freestanding (010)-oriented Hf₀.₅Zr₀.₅O₂ thin film 6 cation layers thick, cut from the ferroelectric orthorhombic Pca2_1 phase, polar axis c, Hf and Zr in alternate planes, 2×1 cell, bare, doped with 2 Gd for Hf and 1 O vacancy per 53 Å² cell, dopants in the second cation layer by one-shot HSE06 on r2SCAN+rVV10 orbitals and geometries (remark: the same calculation in r2SCAN+rVV10 missed its lab check; includes a move of the O vacancy to the surface; the doped film is only metastable with the dopants in the middle; includes a rearrangement of a face with the dopants in the middle) → seg. energy w.r.t. mid-slab (favorable if negative) 0.039 eV per Gd
(101) α-cristobalite SiO₂ bearing 4.9 OCH₃ groups per nm², etch step (*O)3Si(OCH3) + HF(g) → (*O)3SiF + CH3OH(g) (HF replacing OCH3), in-plane cell area of 1.63 nm² by HSE06-D3(BJ)//r2SCAN+rVV10 with a ωB97M-V cluster correction (remark: not checked against measurements) → pre-reaction adsorption energy (negative = favorable) -0.44 eV, energy of reaction for infinitely separated reactants and products -0.25 eV, relative energy of the adsorbed product state (separated reactants = 0) -0.61 eV, desorption energy of the gas-phase product 0.36 eV
an N vacancy with added Cl near the interface of SiO2 on GaN(1-100), 0.5 Å into the GaN from interface 1 by HSE (remark: one site in one model; the defect moves or rebonds away from this site; includes a wider rearrangement of the stack; not checked against measurements) → E_bind(Cl) (relative to the isolated atom, εF at the VBM of GaN, positive if exothermic) 1.21 eV, Cl binding energy Eb (free-atom reference, positive if bound, EF at GaN midgap) 2.82 eV
wurtzite Al₀.₇₅Sc₀.₂₅N with 4.17% Si on the cation sublattice and 4.17% C on the anion sublattice, σ = 0, Al₃₄Sc₁₂Si₂C₂N₄₆ SQS (one configuration), homogeneous P reversal, wurtzite → h-BN-like → inverted wurtzite by r²SCAN (remark: not checked against measurements) → activation barrier for ferroelectric switching 158.3 meV per formula unit, total energy change on polarization reversal with the dopant configuration frozen 42.4 meV per formula unit, c-axis spontaneous polarization, half the polarization change on switching 118.8 μC/cm2
the reaction SiH3N(CH3)2* → N(CH3)2* + SiH3* on Co/Si-terminated CoSi(100) precovered with 0.6 iPr-dad per nm², 1.56 nm² cell, iPr-dad: 1,4-diisopropyl-1,4-diazabutadiene by harmonic transition-state theory on RPBE//rev-vdW-DF2 (remark: it may split as it lands; only an estimate, as no saddle converged; may be too fast, as any rise to the separated fragments isn't counted) → log10 k_fwd (s⁻¹) at 200 °C 6.9, log10 k_fwd (s⁻¹) at 300 °C 8.0, log10 k_fwd (s⁻¹) at 400 °C 8.9
elemental ruthenium (Ru) (No. 225), uniaxial tension along [111] superimposed on a constant hydrostatic pressure of 8 GPa, other stress components relaxed, stress and strain relative to the hydrostatic state by RPBE (remark: past the first instability in r2SCAN) → tensile Cauchy stress σ at a strain of 5% 25.7 GPa, tensile Cauchy stress σ at a strain of 7.5% 35.2 GPa, tensile Cauchy stress σ at a strain of 10% 42.4 GPa, tensile Cauchy stress σ at a strain of 12.5% 47.6 GPa, tensile Cauchy stress σ at a strain of 15% 50.8 GPa, tensile Cauchy stress σ at a strain of 17.5% 52.4 GPa
non-crystalline Ga-Zn oxide of metal composition Ga:Zn = 2:1, Ga atom (bonded to 4 O; 2.76 Å from the defect) at an O vacancy holding one H (charge +1; as H on metal; the missing O was bonded to 3 Ga; nearest metals Ga at 1.8 Å, Ga at 1.9 Å, Ga at 2.8 Å, Ga at 3.5 Å and Ga at 3.7 Å) by LAK on r2SCAN geometries (remark: such values missed their lab check; a learned potential made the glass; includes a lasting rearrangement of the glass) → nuclear quadrupole coupling constant C_Q of ⁷¹Ga 14.5 MHz
hydroxylated w-ZnO(0001) with a bridging OH density of 5.6 nm⁻², band of the symmetric Mo-O stretch of O bonded to Mo and Zn (one mode per cell) at the reacting site after the step O-H* + MoO2Cl2 → O-MoO2Cl* + HCl, simulation cell of 1.1 nm² by GGA-PBEsol (remark: the slab has an unscreened polarization field; the product may have lower forms) → mean bond distance of the stretching bonds 1.787 Å
an extra Zn atom in amorphous Ru46W28N26, relaxed from the largest voids, mean over sites by r²SCAN (remark: this method missed its lab check; a learned potential made the glass; the glass settled further at some sites; single hops understate the barrier to diffusion) → migration barrier of the lowest-energy single hop, relative to its starting site 1.35 eV
SiH₂I₂(a) → SiH₂I(a) + I(a) on Si-terminated NbSi₂(101̄2) predosed to a coverage of 9.1 Cl atoms/nm², A = 1.53 nm² by optB88-vdW//rev-vdW-DF2 (remark: the same calculation in rev-vdW-DF2 missed its lab check on clean surfaces' barriers; the layer has a lower arrangement that the search missed; the surface itself rearranges; counts from the reactant's rearranged layer; the top may be too high, as its layer is in a higher form than the reactant's; the search may have missed a lower arrangement of the layer; may include a further rebuilding of the surface) → ETS − E(gas-phase reactant) 2.28 eV
amorphous In-Ga-Zn oxide (In:Ga:Zn = 1:4:1), O atom (bonded to 1 In and 2 Ga; 3.95 Å from the defect) at interstitial H (charge +1; as a hydroxyl; nearest metals Ga at 2.3 Å, Zn at 2.3 Å, Ga at 2.4 Å, Ga at 2.5 Å and In at 2.8 Å) by r²SCAN (remark: such values missed their lab check; a learned potential made the glass) → ¹⁷O quadrupole coupling constant (C_Q) 5.30 MHz, ηQ 0.21
gas-phase formation of Ga(C₂H₅)₂(CH₃) and Ga(C₂H₅)(CH₃)₂ from Ga(C₂H₅)₃ and Ga(CH₃)₃ via ligand exchange by PBE0-D3(BJ) on a saddle from the learned potential OrbMol-v2 (remark: not checked against measurements; DFT didn't confirm this saddle) → electronic energy of the singlet transition state relative to the separated reactants -47.3 kJ/mol